Calculated properties

- Mg2SnZn2O5 (magnesium tin zinc oxide) (R3m, rhombohedral): HSE enthalpy of formation -1.8 eV/atom
- ZnPI (Cmcm): LDA enthalpy of formation -0.5 eV/atom